{"formula": "4-layer stack of H-MoTe2 in AbA BcB CaC AcA stacking", "case": "anion positions in capital letters, lowest atomic plane first", "xc": "optB86b-vdW", "remark": "not checked against measurements", "a (constrained to the monolayer lattice constant aML) [Å]": 3.518, "per-interface interlayer cohesive energy [meV/Å^2]": 25.31, "electrostatic potential offset between vacuum plateaus (top minus bottom) [mV]": -114.3, "OOP 2D polarization (positive when pointing up) [pC/m]": -1.012}
{"formula": "antiparallel bilayer of MoSi2N4 sliding from AbBcBbA BaAcAaB to AbBcBbA CbBaBbC stacking", "case": "anion positions in capital letters, lowest atomic plane first", "xc": "optB86b-vdW", "remark": "not checked against measurements", "a (constrained to the monolayer lattice constant aML) [Å]": 2.903}
{"formula": "5-layer stack of WS2 in AbA BcB CbC BcB CaC stacking", "case": "anion positions in capital letters, lowest atomic plane first", "xc": "r²SCAN+rVV10", "a (constrained to the monolayer lattice constant aML) [Å]": 3.173}
{"formula": "an antiparallel bilayer of ZrS2 on GaSe sliding from AbbA BaC to AbbA CbA stacking", "case": "sites lettered from the bottom, anions in capitals, strained to a common lattice", "xc": "LDA", "remark": "not checked against measurements", "lattice constant a [Å]": 3.658, "change in electrostatic potential difference across the slab (vacuum above minus vacuum below) [mV]": -14.7, "2D ferroelectric polarization (half the magnitude of the out-of-plane dipole change per area on switching) [pC/m]": 0.065, "sliding barrier (out of AbbA CbA stacking) [meV per unit cell]": 26.85, "sliding barrier per area (out of AbbA CbA stacking) [meV/Å²]": 2.317, "sliding barrier (out of AbbA BaC stacking) [meV per unit cell]": 4.77}
{"formula": "antiparallel bilayer of ZrSe2 on GaSe sliding from AbbA BaC to AbbA CbA stacking", "case": "registry given bottom first, anions in caps, strained to a shared lattice constant a", "xc": "LDA", "remark": "not checked against measurements", "lattice constant a [Å]": 3.708, "change in electrostatic potential difference across the slab (vacuum above minus vacuum below) [mV]": -77.3, "2D ferroelectric polarization (half the magnitude of the out-of-plane dipole change per area on switching) [pC/m]": 0.342, "sliding barrier (out of AbbA CbA stacking) [meV per unit cell]": 35.52, "sliding barrier per area (out of AbbA CbA stacking) [meV/Å²]": 2.983, "sliding barrier (out of AbbA BaC stacking) [meV per unit cell]": 3.93}
{"formula": "MoS2/MoS2/WS2 trilayer (bottom to top) with AbA CaC AcA stacking", "case": "registry given bottom first, anions in caps, strained to a shared lattice constant a", "xc": "LDA", "remark": "not checked against measurements", "lattice constant a [Å]": 3.124, "electrostatic potential offset between vacuum plateaus (top minus bottom) [mV]": 124.6, "OOP 2D polarization (positive when pointing up) [pC/m]": 1.103}
{"formula": "AbA/BcB/CaC-stacked 3-layer MoS2", "case": "anion positions in capital letters, lowest atomic plane first", "xc": "rev-vdW-DF2", "remark": "not checked against measurements", "a (constrained to the monolayer lattice constant aML) [Å]": 3.163, "per-interface interlayer cohesive energy [meV/Å^2]": 22.62, "electrostatic potential offset between vacuum plateaus (top minus bottom) [mV]": -126.3, "OOP 2D polarization (positive when pointing up) [pC/m]": -1.118}
{"formula": "4-layer stack of BN in Ab Ca Ab Ba stacking", "case": "anion positions in capital letters, lowest atomic plane first", "xc": "optB86b-vdW", "remark": "not checked against measurements", "a (constrained to the monolayer lattice constant aML) [Å]": 2.510, "per-interface interlayer cohesive energy [meV/Å^2]": 25.28, "electrostatic potential offset between vacuum plateaus (top minus bottom) [mV]": 4.5, "OOP 2D polarization (positive when pointing up) [pC/m]": 0.040}